Calculated properties

VN (space group P-6m2), Cd migration by the interstitial mechanism
functional: PBEsol on r²SCAN geometries
remark: not checked against measurements
migration barrier (within the (001) plane): 1.76 eV
upper bound on the migration barrier (in all three dimensions): 1.81 eV
solution energy at the highest saddle (against bulk Cd): 17.63 eV